Crystal & Symmetry & Case & Theory & Remark & Result \\
\hline
Mo3Pd & No. 223 & - & r²SCAN & - & density of states within about 0.2 eV of the Fermi level 0.957 states/eV per atom; shear modulus (Hill average) 84.14 GPa; Young's modulus (Hill average) 228.0 GPa; elastic constant C11 480.3 GPa; elastic constant C12 152.7 GPa; elastic constant C44 52.02 GPa \\
Sc3Ni4Zn2 & No. 12 & - & DFT-LDA & - & density of states within about 0.2 eV of the Fermi level 0.577 states/eV per atom \\
Sr2AuGa & No. 38 & - & r²SCAN+SOC & - & density of states within about 0.2 eV of the Fermi level 0.761 states/eV per atom; mean Fermi velocity 3.790 10⁵ m/s \\
Nb3S5Se & No. 156 & - & DFT-LDA & - & density of states within about 0.2 eV of the Fermi level 0.959 states/eV per atom \\
ZrNb5C4 & P3m1 & - & DFT-LDA & - & density of states within about 0.2 eV of the Fermi level 0.604 states/eV per atom \\
ordered NbW0.5Mo0.5 & No. 123 & - & DFT-LDA & - & density of states within about 0.2 eV of the Fermi level 0.573 states/eV per atom; mean Fermi velocity 7.684 10⁵ m/s \\
CaMgSb & No. 139 & uniaxial [001] strain of -3%, laterally clamped & optB88-vdW & - & density of states within about 0.2 eV of the Fermi level 0.230 states/eV per atom \\
GdPd2Si2 & No. 139 & uniaxial strain ε = -4.5% along [001] & r²SCAN & - & density of states within about 0.2 eV of the Fermi level 0.406 states/eV per atom; spin polarisation near the Fermi level -7.68 %; largest spin moment on one atom 6.820 μB; energy relative to the unstrained cell 13.67 meV/atom; uniaxial stress, positive in tension -5.923 GPa \\
MnPt5Sb & P4/mmm & - & GGA-PBEsol & - & density of states within about 0.2 eV of the Fermi level 0.468 states/eV per atom; spin polarisation near the Fermi level 40.02 %; largest spin moment on one atom 3.770 μB; magnetocrystalline anisotropy (positive for an easy axis) -0.080 meV/atom; magnetocrystalline anisotropy per volume (positive for an easy axis) -0.782 MJ/m³; orbital moment of the most magnetic element 0.041 μB \\
PdWS2Se2 & C2/m & - & r²SCAN+rVV10 & - & density of states within about 0.2 eV of the Fermi level 0.521 states/eV per atom \\
CoTi3Cu4 & No. 99 & +5.4% shear, axes [110] and [001] & EV93 & - & density of states within about 0.2 eV of the Fermi level 1.038 states/eV per atom \\
antiperovskite Sc3InN & - & - & rev-vdW-DF2 & - & density of states within about 0.2 eV of the Fermi level 0.477 states/eV per atom; shear modulus (Hill average) 83.59 GPa; Young's modulus (Hill average) 199.6 GPa; elastic constant C11 218.5 GPa; elastic constant C12 53.75 GPa; elastic constant C44 84.42 GPa \\
DyInCu3Au & Cm & on the lattice of DyAgCu3Au & GGA-PBEsol & doubtful & density of states within about 0.2 eV of the Fermi level 1.316 states/eV per atom \\
SrMnCdP & No. 129 & with the lattice vectors of SrMnZnP & r²SCAN & - & density of states within about 0.2 eV of the Fermi level 0.547 states/eV per atom; spin polarisation near the Fermi level -21.89 %; largest spin moment on one atom 2.092 μB \\
Cd3Sn2Se2Te3 & No. 12 & - & TASK & - & density of states within about 0.2 eV of the Fermi level 0.050 states/eV per atom \\
WMo5 & No. 164 & - & HSE & doubtful: the k-mesh, or the interpolation on it, may be too coarse & density of states within about 0.2 eV of the Fermi level 0.349 states/eV per atom \\
NaZnBiSb & No. 139 & - & r²SCAN & - & density of states within about 0.2 eV of the Fermi level 0.387 states/eV per atom; shear modulus (Hill average) 9.74 GPa; Young's modulus (Hill average) 26.03 GPa; elastic constant C11 61.90 GPa; elastic constant C12 51.03 GPa; elastic constant C13 12.64 GPa \\
Hf2CAs & No. 194 & - & r²SCAN & - & density of states within about 0.2 eV of the Fermi level 0.425 states/eV per atom \\
RuAl4Ni5 & No. 156 & - & GGA-PBEsol & - & density of states within about 0.2 eV of the Fermi level 1.093 states/eV per atom; spin polarisation near the Fermi level -39.95 %; largest spin moment on one atom 0.654 μB \\
PdHgIn4 & No. 123 & with the lattice vectors of PdZnIn4 & LDA+SOC & - & density of states within about 0.2 eV of the Fermi level 0.328 states/eV per atom \\
Mg3Pt2Cd2 & R-3m & on the lattice of Mg3Pt2In2 & GGA-PBEsol & - & density of states within about 0.2 eV of the Fermi level 0.359 states/eV per atom; shear modulus (Hill average) 18.58 GPa; Young's modulus (Hill average) 52.00 GPa; elastic constant C11 137.7 GPa; elastic constant C12 109.5 GPa; elastic constant C13 51.63 GPa \\
Pd2AgSn & No. 123 & - & DFT-LDA & - & density of states within about 0.2 eV of the Fermi level 0.567 states/eV per atom; mean Fermi velocity 5.040 10⁵ m/s \\
Nb2V3Fe & R-3m & +0.8% biaxial strain in the (0001) plane & r²SCAN & - & density of states within about 0.2 eV of the Fermi level 0.818 states/eV per atom; energy relative to the unstrained cell 1.314 meV/atom; mean in-plane stress, positive in tension 2.039 GPa \\
NbWMo & Cmme & at 16 GPa & DFT-LDA & - & density of states within about 0.2 eV of the Fermi level 0.488 states/eV per atom \\
Fe3B2 & P4/mbm & at 3 GPa & r²SCAN & - & density of states within about 0.2 eV of the Fermi level 0.415 states/eV per atom; spin polarisation near the Fermi level -23.39 %; largest spin moment on one atom 2.558 μB \\
A15 Nb3Si & Pm-3n & +2.4% uniaxial strain along [001], other dimensions held & r²SCAN & - & density of states within about 0.2 eV of the Fermi level 1.182 states/eV per atom; uniaxial stress, positive in tension 5.849 GPa \\
FePd2Ni & No. 10 & - & AM05 & - & density of states within about 0.2 eV of the Fermi level 0.977 states/eV per atom; mean Fermi velocity 3.034 10⁵ m/s; spin polarisation near the Fermi level -69.46 %; largest spin moment on one atom 3.071 μB \\
MgSc2N & No. 194 & +3% (0001) biaxial strain & MS1 & - & density of states within about 0.2 eV of the Fermi level 0.902 states/eV per atom \\
LaZnGa3 & No. 119 & +3.6% shear, axes [100] and [001] & AM05 & - & density of states within about 0.2 eV of the Fermi level 0.265 states/eV per atom \\
Pt2AuTe6 & No. 162 & - & OFR2 & - & density of states within about 0.2 eV of the Fermi level 0.479 states/eV per atom \\
MnAu4CuGa2 & No. 123 & - & rMS-RPBEl & not the ground state & density of states within about 0.2 eV of the Fermi level 0.300 states/eV per atom; spin polarisation near the Fermi level -3.59 %; largest spin moment on one atom 3.968 μB \\
YNi2Zn & No. 51 & +3.6% shear, axes [100] and [001] & OFR2 & - & density of states within about 0.2 eV of the Fermi level 0.701 states/eV per atom \\